First-principles data

At the ωB97M-V//ωB97X-D3(BJ) level, gaseous Se(NEtMe)2 (name: bis(ethylmethylamido)selenium) shows a Se 4p AO contribution to the excess-electron MO (fragmented anion) of 74 %, a N 2p AO contribution to the excess-electron MO (fragmented anion) of 17 % and a spatial extent (rms radius) of the excess-electron orbital in the fragmented anion of 1.9 Å.